Computed values

bare Pt(111) surface, surface Pt atom (bonded to H and 9 Pt; level with the adsorbate-free surface's top heavy atom; one of 2 alike) beside reacted SiH(NMe2)3 (split into C6H18N3Si (on Pt) and H (on Pt)), θ = 0.94 nm⁻² by r2SCAN+rVV10 (remark: other products may be lower) -> Pt-H bond distance 1.87 Å, min. Pt-Pt bond distance 2.71 Å, longest Pt-Pt bond distance 2.90 Å